First-principles data

InFeO3 (No. 155) was studied in PBEsol+U, where its calculated lowest direct band-gap energy E_dir equals 2.330 eV.
VInCa2O5 (No. 46) was studied in DFT (r2SCAN), where its magnetic moment equals 0.22 μB/atom.